Simulation summary

Within HSE06 on r2SCAN+rVV10 geometries, a free-standing (010) slab of polar orthorhombic (Pca21) HfO2 with 6 cation layers (c as the polar axis, uptake of 2 NH3 per surface in a 26 Å² cell) (remark: not checked against measurements; the lowest empty level may be a vacuum state; sensitive to the arrangement of H; the k-mesh can miss a band edge) is found to have an EA (average of both surfaces) of 0.65 eV and a calculated energy gap (counting any surface states) of 4.83 eV.